Calculated properties

formula, symmetry, system, functional, remark, result
Hf2PbC (hafnium lead carbide), P63/mmc, "(0001)-oriented single crystal, current direction [11-20], completely diffuse boundary scattering at the surfaces", r2SCAN + a Boltzmann size-effect model, not checked against measurements; its bulk resistivity comes from a calculation that missed its lab check, resistivity of a 5 nm wide square wire at 295 K 27.0 μΩ cm; resistivity of a 10 nm wide square wire at 295 K 19.6 μΩ cm; resistivity of a 20 nm wide square wire at 295 K 15.8 μΩ cm
PdLi, P-6m2, "single-crystalline, (11-20) top surface, in-plane current with I ⟂ [0001], specularity parameter p = 0 at all surfaces", r2SCAN + a Boltzmann size-effect model, not checked against measurements; its bulk resistivity comes from a calculation that missed its lab check, resistivity of a 5 nm wide square wire at 295 K 19.2 μΩ cm; resistivity of a 10 nm wide square wire at 295 K 10.6 μΩ cm; resistivity of a 20 nm wide square wire at 295 K 6.27 μΩ cm
Re3N, P-6m2, "(10-11) top surface, current along [-12-10], single crystal with fully diffuse surfaces", r2SCAN + a Boltzmann size-effect model, not checked against measurements; its bulk resistivity comes from a calculation that missed its lab check, resistivity of a 5 nm wide square wire at 295 K 33.5 μΩ cm; resistivity of a 10 nm wide square wire at 295 K 25.0 μΩ cm; resistivity of a 20 nm wide square wire at 295 K 20.7 μΩ cm
YCo2B2, I4/mmm, "(100) top surface, current along [010], single crystal with fully diffuse surfaces", r2SCAN + a Boltzmann size-effect model, not checked against measurements; its bulk resistivity comes from a calculation that missed its lab check, resistivity of a 5 nm wide square wire at 295 K 53.9 μΩ cm; resistivity of a 10 nm wide square wire at 295 K 33.6 μΩ cm; resistivity of a 20 nm wide square wire at 295 K 23.4 μΩ cm
ε-InAu3, -, "(111) top surface, current along [10-1], single crystal, fully diffuse surfaces, setting with a < b", r2SCAN + a Boltzmann size-effect model, not checked against measurements; its bulk resistivity comes from a calculation that missed its lab check, resistivity of a 5 nm wide square wire at 295 K 31.0 μΩ cm; resistivity of a 10 nm wide square wire at 295 K 20.6 μΩ cm; resistivity of a 20 nm wide square wire at 295 K 15.5 μΩ cm
Pd5Sr, P6/mmm, "orientation-averaged, single crystal, diffuse surface scattering (p = 0)", RPBE + a Boltzmann size-effect model, not checked against measurements; its bulk resistivity comes from a calculation that missed its lab check, resistivity of a 5 nm wide square wire at 295 K 46.1 μΩ cm; resistivity of a 10 nm wide square wire at 295 K 34.0 μΩ cm; resistivity of a 20 nm wide square wire at 295 K 27.9 μΩ cm; resistivity of a 50 nm wide square wire at 295 K 24.3 μΩ cm
L10 ZnPt, P4/mmm, "orientation-averaged, single crystal, diffuse surface scattering (p = 0)", r2SCAN + a Boltzmann size-effect model, not checked against measurements; its bulk resistivity comes from a calculation that missed its lab check, resistivity of a 5 nm wide square wire at 295 K 24.8 μΩ cm; resistivity of a 10 nm wide square wire at 295 K 14.2 μΩ cm; resistivity of a 20 nm wide square wire at 295 K 8.72 μΩ cm; resistivity of a 50 nm wide square wire at 295 K 5.35 μΩ cm
hexagonal dipalladium silicide, -, "single-crystalline, (10-10) top surface, in-plane current with I ⟂ [0001], specularity parameter p = 0 at all surfaces", r2SCAN + a Boltzmann size-effect model, not checked against measurements; its bulk resistivity comes from a calculation that missed its lab check; the phonons aren't converged, resistivity of a 5 nm wide square wire at 295 K 71.3 μΩ cm; resistivity of a 10 nm wide square wire at 295 K 47.6 μΩ cm; resistivity of a 20 nm wide square wire at 295 K 35.6 μΩ cm
Li (elemental lithium), Fm-3m, "orientation-averaged, single crystal, diffuse surface scattering (p = 0)", RPBE + a Boltzmann size-effect model, not checked against measurements, resistivity of a 5 nm wide square wire at 295 K 28.8 μΩ cm; resistivity of a 10 nm wide square wire at 295 K 18.8 μΩ cm; resistivity of a 20 nm wide square wire at 295 K 13.7 μΩ cm; resistivity of a 50 nm wide square wire at 295 K 10.8 μΩ cm
VRh3, Pm-3m, "(110) top surface, current in that plane and perpendicular to [001], single crystal with fully diffuse surfaces", r2SCAN + a Boltzmann size-effect model, not checked against measurements; its bulk resistivity comes from a calculation that missed its lab check, resistivity of a 5 nm wide square wire at 295 K 29.1 μΩ cm; resistivity of a 10 nm wide square wire at 295 K 19.5 μΩ cm; resistivity of a 20 nm wide square wire at 295 K 14.8 μΩ cm
MgCuAl2, Cmcm, "orientation-averaged, single crystal, diffuse surface scattering (p = 0)", RPBE + a Boltzmann size-effect model, not checked against measurements; its bulk resistivity comes from a calculation that missed its lab check, resistivity of a 5 nm wide square wire at 295 K 32.8 μΩ cm; resistivity of a 10 nm wide square wire at 295 K 19.9 μΩ cm; resistivity of a 20 nm wide square wire at 295 K 13.3 μΩ cm; resistivity of a 50 nm wide square wire at 295 K 9.25 μΩ cm
TiPt8, I4/mmm, "averaged over orientations, single crystal with fully diffuse surfaces", PBEsol + a Boltzmann size-effect model, not checked against measurements; its bulk resistivity comes from a calculation that missed its lab check, resistivity of a 5 nm wide square wire at 295 K 26.4 μΩ cm; resistivity of a 10 nm wide square wire at 295 K 18.6 μΩ cm; resistivity of a 20 nm wide square wire at 295 K 14.6 μΩ cm; resistivity of a 50 nm wide square wire at 295 K 12.2 μΩ cm
rock-salt tantalum(IV) carbide, -, "(111)-oriented single crystal, current direction [10-1], completely diffuse boundary scattering at the surfaces", r2SCAN + a Boltzmann size-effect model, not checked against measurements; its bulk resistivity comes from a calculation that missed its lab check; the phonons aren't converged, resistivity of a 5 nm wide square wire at 295 K 35.1 μΩ cm; resistivity of a 10 nm wide square wire at 295 K 27.6 μΩ cm; resistivity of a 20 nm wide square wire at 295 K 24.1 μΩ cm
TiB, Pnma, "averaged over orientations, single crystal with fully diffuse surfaces", PBEsol + a Boltzmann size-effect model, not checked against measurements; its bulk resistivity comes from a calculation that missed its lab check, resistivity of a 5 nm wide square wire at 295 K 44.7 μΩ cm; resistivity of a 10 nm wide square wire at 295 K 31.0 μΩ cm; resistivity of a 20 nm wide square wire at 295 K 24.2 μΩ cm; resistivity of a 50 nm wide square wire at 295 K 20.4 μΩ cm
CaNi2P2, I4/mmm, "averaged over orientations, single crystal with fully diffuse surfaces", PBEsol + a Boltzmann size-effect model, not checked against measurements; its bulk resistivity comes from a calculation that missed its lab check, resistivity of a 5 nm wide square wire at 295 K 38.7 μΩ cm; resistivity of a 10 nm wide square wire at 295 K 26.1 μΩ cm; resistivity of a 20 nm wide square wire at 295 K 19.6 μΩ cm; resistivity of a 50 nm wide square wire at 295 K 15.7 μΩ cm
Ni3Sb, Pmmn, "upper face (101), I parallel to the (101) plane and ⊥ [010], single grain, diffuse surfaces (p = 0), lattice parameters with a less than b", r2SCAN + a Boltzmann size-effect model, not checked against measurements; its bulk resistivity comes from a calculation that missed its lab check, resistivity of a 5 nm wide square wire at 295 K 26.2 μΩ cm; resistivity of a 10 nm wide square wire at 295 K 18.0 μΩ cm; resistivity of a 20 nm wide square wire at 295 K 13.9 μΩ cm
alpha-titanium aluminium carbide 312, -, "single-crystalline, (10-11) top surface, in-plane current with I ⟂ [-12-10], specularity parameter p = 0 at all surfaces", r2SCAN + a Boltzmann size-effect model, not checked against measurements; its bulk resistivity comes from a calculation that missed its lab check, resistivity of a 5 nm wide square wire at 295 K 225 μΩ cm; resistivity of a 10 nm wide square wire at 295 K 145 μΩ cm; resistivity of a 20 nm wide square wire at 295 K 104 μΩ cm
CsCl-type RuSc, -, "(110)-oriented single crystal, current direction [001], completely diffuse boundary scattering at the surfaces", r2SCAN + a Boltzmann size-effect model, not checked against measurements; its bulk resistivity comes from a calculation that missed its lab check, resistivity of a 5 nm wide square wire at 295 K 14.7 μΩ cm; resistivity of a 10 nm wide square wire at 295 K 10.7 μΩ cm; resistivity of a 20 nm wide square wire at 295 K 8.67 μΩ cm
L12 InAg3, -, "single-crystalline, (001) top surface, in-plane current with I ⟂ [100], specularity parameter p = 0 at all surfaces", r2SCAN + a Boltzmann size-effect model, not checked against measurements; its bulk resistivity comes from a calculation that missed its lab check, resistivity of a 5 nm wide square wire at 295 K 22.6 μΩ cm; resistivity of a 10 nm wide square wire at 295 K 14.0 μΩ cm; resistivity of a 20 nm wide square wire at 295 K 9.66 μΩ cm
InRuSc2, P4/mmm, "single-crystalline, (100) top surface, in-plane current with I ⟂ [010], specularity parameter p = 0 at all surfaces", r2SCAN + a Boltzmann size-effect model, not checked against measurements; its bulk resistivity comes from a calculation that missed its lab check, resistivity of a 5 nm wide square wire at 295 K 20.1 μΩ cm; resistivity of a 10 nm wide square wire at 295 K 14.3 μΩ cm; resistivity of a 20 nm wide square wire at 295 K 11.5 μΩ cm
half-Heusler MgAuSn, F-43m, "(001) top surface, current in that plane and perpendicular to [110], single crystal with fully diffuse surfaces", r2SCAN + a Boltzmann size-effect model, not checked against measurements; its bulk resistivity comes from a calculation that missed its lab check, resistivity of a 5 nm wide square wire at 295 K 32.7 μΩ cm; resistivity of a 10 nm wide square wire at 295 K 19.8 μΩ cm; resistivity of a 20 nm wide square wire at 295 K 13.2 μΩ cm
L21 AlNbRu2, -, "single-crystalline, (001) top surface, in-plane current with I ⟂ [110], specularity parameter p = 0 at all surfaces", r2SCAN + a Boltzmann size-effect model, "not checked against measurements; its bulk resistivity comes from a calculation that missed its lab check; it has a gap in HSE06, so may be no metal", resistivity of a 5 nm wide square wire at 295 K 524 μΩ cm; resistivity of a 10 nm wide square wire at 295 K 289 μΩ cm; resistivity of a 20 nm wide square wire at 295 K 170 μΩ cm
AgPd5P, P4/mmm, "orientation-averaged, single crystal, diffuse surface scattering (p = 0)", RPBE + a Boltzmann size-effect model, not checked against measurements; its bulk resistivity comes from a calculation that missed its lab check, resistivity of a 5 nm wide square wire at 295 K 38.4 μΩ cm; resistivity of a 10 nm wide square wire at 295 K 24.7 μΩ cm; resistivity of a 20 nm wide square wire at 295 K 17.8 μΩ cm; resistivity of a 50 nm wide square wire at 295 K 13.7 μΩ cm
Au2Nb, P6/mmm, "single-crystalline, (10-10) top surface, in-plane current with I ⟂ [0001], specularity parameter p = 0 at all surfaces", PBEsol + a Boltzmann size-effect model, not checked against measurements; its bulk resistivity comes from a calculation that missed its lab check; the phonons aren't converged; the lattice has imaginary phonons at 295 K in one or more functionals, resistivity of a 5 nm wide square wire at 295 K 74.1 μΩ cm; resistivity of a 10 nm wide square wire at 295 K 49.7 μΩ cm; resistivity of a 20 nm wide square wire at 295 K 36.8 μΩ cm